DFT results

Q: What does PET-OMAD-S (machine-learned potential) give for SrCuAs (P6_3/mmc)?
A: The modulus of rigidity (Hill average) is 40.97 GPa, the isotropic Young's modulus in the Voigt–Reuss–Hill (VRH) scheme is 100.0 GPa, the second-order elastic constant C11 is 140.2 GPa, the second-order elastic constant C12 is 36.36 GPa, the second-order elastic constant C13 is 31.92 GPa and the second-order elastic constant C33 is 77.69 GPa.